With HSE06 (partly with r2SCAN force constants) + T-matrix and Boltzmann transport, we obtain for a gadolinium substitutional in diamond (C) (N$_{defect}$ = 1e20 cm^-3, charge state -1, free-carrier scattering omitted) (remark: the same calculation in r2SCAN missed its lab check on dopants that give free carriers; from a small supercell, whose images affect the defect strongly) a LTC at 300 K with the defect modelled solely by its mass difference ΔM of 536 W m-1 K-1 and a lattice thermal conductivity κ$_L$ at 300 K including only the force-constant perturbation of the defect of 537 W m-1 K-1.
With PBEsol (partly with r2SCAN force constants) + T-matrix and Boltzmann transport, we obtain for Cu on C's site in 4H-SiC (space group P63mc) (4H polytype, quasi-cubic (k) C site, charge +3, Cu relaxed off the site, no free-carrier scattering, averaged over directions) (remark: the same calculation in r2SCAN missed its lab check on dopants that give free carriers; the defect's scattering is probably a little low; may not be converged in the phonon mesh; rough, as it's largely extrapolated to long waves; from a small supercell, whose images affect the defect strongly) a 300 K lattice thermal conductivity at a defect density of 1E21 cm-3 of 45.5 W m-1 K-1.
With HSE06 (partly with r2SCAN force constants) + T-matrix and Boltzmann transport, we obtain for a tin-on-indium substitution in bixbyite In$_2$O$_3$ (In site with S$_6$ symmetry, charge state +1, free-carrier scattering neglected) (remark: the same calculation in r2SCAN missed its lab check on dopants that give free carriers; the defect's scattering is probably a little low) a lattice thermal conductivity (LTC) with 1 × 10^17 defects/cm^3 at T = 300 K of 12.8 W m-1 K-1, a lattice thermal conductivity at 300 K for a defect concentration of 1 × 10¹⁸ cm⁻³ of 12.8 W m-1 K-1, a phonon thermal conductivity at 300 K and a defect density of 1 × 10¹⁹ cm⁻³ of 12.7 W m-1 K-1, a lattice contribution to the thermal conductivity at 300 K with 1 × 10²⁰ defects per cm³ of 12.6 W m-1 K-1 and a 300 K lattice thermal conductivity at a defect density of 1E21 cm-3 of 11.6 W m-1 K-1.
Calculations on a silver-on-indium substitution in cubic InP (space group #216) (-2 charge state, excluding phonon scattering by free carriers) with r2SCAN + T-matrix and Boltzmann transport (remark: this method missed its lab check on dopants that give free carriers; the defect's scattering is probably a little low; the change in the bonds probably reaches beyond the atoms calculated) yield a lattice thermal conductivity (LTC) with 1 × 10^17 defects/cm^3 at T = 300 K of 64.0 W m-1 K-1, a lattice thermal conductivity at 300 K for a defect concentration of 1 × 10¹⁸ cm⁻³ of 62.6 W m-1 K-1, a phonon thermal conductivity at 300 K and a defect density of 1 × 10¹⁹ cm⁻³ of 52.9 W m-1 K-1, a lattice contribution to the thermal conductivity at 300 K with 1 × 10²⁰ defects per cm³ of 30.5 W m-1 K-1 and a 300 K lattice thermal conductivity at a defect density of 1E21 cm-3 of 14.5 W m-1 K-1.
With r2SCAN + T-matrix and Boltzmann transport, we obtain for a chlorine-on-nitrogen substitution in c-BN (net charge +1, 1 unpaired e⁻, 1E20 defects/cc, free-carrier scattering omitted) (remark: this method missed its lab check on dopants that give free carriers; the defect's scattering is probably a little low; leaves out scattering by the defect's spin or reorientation) a lattice thermal conductivity κ$_L$ at 300 K including only the force-constant perturbation of the defect of 524 W m-1 K-1.
Calculations on a vanadium-on-germanium substitution in zinc-blende GeSi (space group #216) (ordered configuration, -1 charge state, 2 unpaired spins, carrier scattering excluded) with r2SCAN + T-matrix and Boltzmann transport (remark: this method missed its lab check on dopants that give free carriers; leaves out scattering by the defect's spin or reorientation; the real, disordered material conducts heat much less well) yield a lattice thermal conductivity (LTC) with 1 × 10^17 defects/cm^3 at T = 300 K of 127 W m-1 K-1, a lattice thermal conductivity at 300 K for a defect concentration of 1 × 10¹⁸ cm⁻³ of 125 W m-1 K-1, a phonon thermal conductivity at 300 K and a defect density of 1 × 10¹⁹ cm⁻³ of 105 W m-1 K-1, a lattice contribution to the thermal conductivity at 300 K with 1 × 10²⁰ defects per cm³ of 54.4 W m-1 K-1 and a 300 K lattice thermal conductivity at a defect density of 1E21 cm-3 of 19.4 W m-1 K-1.
Calculations on a tantalum-on-zinc substitution in ZnInGaO$_4$ (space group #160) (modeled as ordered, 1 x 10^20 defects per cm^3 of charge +3, ignoring phonon scattering by free carriers, mean over all directions) with HSE06 (partly with r2SCAN force constants) + T-matrix and Boltzmann transport (remark: the same calculation in r2SCAN missed its lab check on dopants that give free carriers; the defect's scattering is probably a little low; the real, disordered material conducts heat much less well) yield a lattice thermal conductivity κ$_L$ at 300 K including only the force-constant perturbation of the defect of 18.3 W m-1 K-1.
Calculations on oxygen at an interstitial site in wurtzite AlN (space group #186) (N$_{defect}$ = 1e20 cm^-3, charge state -2, free-carrier scattering omitted) with r2SCAN + T-matrix and Boltzmann transport (remark: this method missed its lab check on dopants that give free carriers; the defect's scattering is probably a little low) yield a lattice thermal conductivity perpendicular to the c axis at 300 K of 119 W m-1 K-1 and a lattice thermal conductivity along the c axis at 300 K of 118 W m-1 K-1.
With PBEsol (partly with r2SCAN force constants) + T-matrix and Boltzmann transport, we obtain for Tl on Si's site in diamond cubic Si (space group Fd-3m) (charge -1, no free-carrier scattering) (remark: the same calculation in r2SCAN missed its lab check on dopants that give free carriers; rough, as it's largely extrapolated to long waves) a 300 K lattice thermal conductivity at a defect density of 1E21 cm-3 of 14.4 W m-1 K-1.
Calculations on nickel at an interstitial site in zinc-blende GaAs (charge-neutral) with r2SCAN + T-matrix and Boltzmann transport (remark: this method missed its lab check) yield a lattice thermal conductivity (LTC) with 1 × 10^17 defects/cm^3 at T = 300 K of 42.5 W m-1 K-1, a lattice thermal conductivity at 300 K for a defect concentration of 1 × 10¹⁸ cm⁻³ of 42.0 W m-1 K-1, a phonon thermal conductivity at 300 K and a defect density of 1 × 10¹⁹ cm⁻³ of 38.1 W m-1 K-1, a lattice contribution to the thermal conductivity at 300 K with 1 × 10²⁰ defects per cm³ of 24.8 W m-1 K-1 and a 300 K lattice thermal conductivity at a defect density of 1E21 cm-3 of 11.4 W m-1 K-1.
With PBEsol (partly with r2SCAN force constants) + T-matrix and Boltzmann transport, we obtain for aluminum at an interstitial site in periclase (MgO) (N$_{defect}$ = 1e20 cm^-3, charge state +3, free-carrier scattering omitted) (remark: the same calculation in r2SCAN missed its lab check on dopants that give free carriers; the defect's scattering is probably a little low) a LTC at 300 K with the defect modelled as massless and altering only the interatomic force constants of 31.1 W m-1 K-1.
With HSE06 (partly with r2SCAN force constants) + T-matrix and Boltzmann transport, we obtain for P on N's site in beta-Si3N4 (space group P63/m) (6h N site, neutral, P relaxed off the site, 1e20 defects/cm³, averaged over directions) (remark: the same calculation in r2SCAN missed its lab check; may not be converged in the phonon mesh; this method makes the pure crystal's conductivity far too high) a lattice thermal conductivity at 300 K with a boundary scattering length of 20 nm of 18.9 W m-1 K-1, a lattice thermal conductivity at 300 K with a boundary scattering length of 100 nm of 37.5 W m-1 K-1 and a lattice thermal conductivity at 300 K with a boundary scattering length of 1000 nm of 66.7 W m-1 K-1.
Calculations on a vacancy on P's site in zinc-blende GaP (space group F-43m) (charge +1, no free-carrier scattering) with PBEsol (partly with r2SCAN force constants) + T-matrix and Boltzmann transport (remark: the same calculation in r2SCAN missed its lab check on dopants that give free carriers; the defect's scattering is probably a little low; rough, as it's largely extrapolated to long waves; a lower structure may have been missed; this charge state may not be the stable one; rough, as an atom is too loosely held to be harmonic) yield a 300 K lattice thermal conductivity at a defect density of 1E21 cm-3 of 5.44 W m-1 K-1.
Calculations on hydrogen at an interstitial site in β-Ga$_2$O$_3$ (q = +1, defect density 1×10²⁰ cm⁻³, without phonon-carrier scattering, orientational average) with r2SCAN + T-matrix and Boltzmann transport (remark: this method missed its lab check on dopants that give free carriers; the defect's scattering is probably a little low) yield a LTC at 300 K with the defect modelled as massless and altering only the interatomic force constants of 17.5 W m-1 K-1.
Calculations on B on Sb's site in zinc-blende GaSb (space group F-43m) (charge -2, no free-carrier scattering, 1e20 defects/cm³) with r2SCAN + T-matrix and Boltzmann transport (remark: this method missed its lab check on dopants that give free carriers; the defect's scattering is probably a little low) yield a lattice thermal conductivity κ$_L$ at 300 K including only the force-constant perturbation of the defect of 27.2 W m-1 K-1.
With PBEsol (partly with r2SCAN force constants) + T-matrix and Boltzmann transport, we obtain for a carbon-on-aluminum substitution in alpha-Al$_2$O$_3$ (space group #167) (charge state +1, off-center C, free-carrier scattering neglected, defect concentration 1×10²⁰ cm⁻³, directionally averaged) (remark: the same calculation in r2SCAN missed its lab check on dopants that give free carriers; the defect's scattering is probably a little low) a lattice thermal conductivity at 300 K with a boundary scattering length of 20 nm of 10.1 W m-1 K-1, a lattice thermal conductivity at 300 K with a boundary scattering length of 100 nm of 15.8 W m-1 K-1 and a lattice thermal conductivity at 300 K with a boundary scattering length of 1000 nm of 23.4 W m-1 K-1.